First-principles data

## Rb2IrF6 (space group No. 225), neutral V(Rb), 36-atom cell, from the pure elements
optB88-vdW results
remark: doubtful: it includes the strain energy of another functional's geometry
defect formation energy: 5.53 eV

## Ag12InAl3 (space group No. 123), neutral V(Ag) (site 1 of 5), 32-atom cell, from the pure elements
HSE06 hybrid DFT results
remark: doubtful: it includes the strain energy of another functional's geometry
defect formation energy: 0.52 eV

## CaPt2In7 (space group No. 139), neutral V(In) (12-fold site), 30-atom cell, from the pure elements
DFT (PBEsol) results
defect formation energy: 1.29 eV

## Ti3Ir2NiInAl2 (space group No. 38), neutral Ni(Ir), 27-atom cell, from the pure elements
DFT (PBEsol) results
defect formation energy: 1.11 eV

## SnGe3SeTe3 (space group No. 160), neutral V(Ge) (site 2 of 3), 32-atom cell, from the pure elements
r2SCAN meta-GGA results
defect formation energy: -0.18 eV

## HfZrMoN3 (space group No. 186), neutral V(N) (next to 3 Hf and 3 Zr), 48-atom cell, from the pure elements
DFT (PBEsol) results
defect formation energy: 3.81 eV

## SrNi4SbAs2 (space group P4/mmm), neutral As-on-Ni antisite, 32-atom cell, from the pure elements
r2SCAN meta-GGA results
defect formation energy: 1.04 eV

## K2NaMnCl6 (space group No. 87), neutral K(i), 30-atom cell, from the pure elements
DFT (PBEsol) results
defect formation energy: -1.52 eV

## Ni4AlGe (space group No. 26), neutral V(Ge), 24-atom cell, from the pure elements
HSE06 hybrid DFT results
remark: doubtful: it includes the strain energy of another functional's geometry
defect formation energy: 3.13 eV

## InTeI (space group C2/m), neutral In vacancy, 36-atom cell, from the pure elements
r²SCAN+D3(BJ)-ATM results
remark: doubtful: it includes the strain energy of another functional's geometry
defect formation energy: 2.89 eV

## In4Al3AsSb6 (space group P1), neutral Sb vacancy (site 2 of 6), 28-atom cell, from the pure elements
HSE06 hybrid DFT results
remark: doubtful: it includes the strain energy of another functional's geometry
defect formation energy: 3.18 eV

## Ga7AlSb8 (space group No. 25), neutral V(Ga) (site 1 of 5), 32-atom cell, from the pure elements
mBEEF results
remark: doubtful: it includes the strain energy of another functional's geometry
defect formation energy: 2.65 eV